DFT results

[HSE06] HZO in Pc, No. 7, W_Hf-Oᵢ complex, polar orthorhombic phase, Hf and Zr in alternate (001) planes, charge -2, spin 1, about C1 symmetry, nucleus: Zr with 8 O at 2.06 to 2.87 Å, 3.51 Å from the atom with the most spin (remark: hardly checked against measurements for such a metal; the isotropic part is numerically unsure by about 3 MHz; the isotropic part lacks core polarization): zirconium-91 principal hyperfine coupling (smallest in magnitude) = -4.75 MHz, ⁹¹Zr hyperfine interaction tensor eigenvalue of second-largest magnitude = -5.32 MHz, ⁹¹Zr principal hyperfine coupling constant of largest magnitude = -5.98 MHz
[HSE06] monoclinic ZrO2 in P21/c, Sr on Zr's site, charge -1, spin 1/2, about C1 symmetry, nucleus: Zr with 7 O at 1.98 to 2.34 Å, 2.11 Å from the atom with the most spin (remark: this charge is never the stable one; the isotropic part is numerically unsure by about 3 MHz; the isotropic part lacks core polarization): zirconium-91 principal hyperfine coupling (smallest in magnitude) = 11.8 MHz, ⁹¹Zr hyperfine interaction tensor eigenvalue of second-largest magnitude = 14.1 MHz, ⁹¹Zr principal hyperfine coupling constant of largest magnitude = 15.7 MHz